DFT results

1. Mo(acac)3/Mo(110), acac: acetylacetonate: rev-vdW-DF2 minimum Mo(ads)-Mo(surf) bond distance 2.61 Å, shortest H-Mo distance (adsorbate H, surface Mo) 2.04 Å, shortest C-Mo distance (adsorbate C, surface Mo) 2.27 Å, shortest O-Mo distance (adsorbate O, surface Mo) 2.02 Å, maximum C-C bond length within the adsorbate 1.51 Å, longest C-O bond length in the adsorbate 1.41 Å
2. MoO(NH3)(OH) on Mo/N-terminated β-Mo2N(001): rev-vdW-DF2 minimum Mo(ads)-Mo(surf) bond distance 2.62 Å, shortest O-Mo distance (adsorbate O, surface Mo) 2.01 Å, Mo-N bond length of the adsorbed species 2.28 Å, N-H bond length of the adsorbed species 1.02 Å, longest Mo-O bond length in the adsorbate 2.07 Å, O-H bond length of the adsorbed species 0.97 Å
3. MoH on Si-terminated Mo3Si(110): rev-vdW-DF2 minimum Mo(ads)-Mo(surf) bond distance 2.45 Å, shortest Mo-Si distance (adsorbate Mo, surface Si) 2.48 Å, shortest H-Mo distance (adsorbate H, surface Mo) 1.88 Å, Mo-H bond length of the adsorbed species 1.89 Å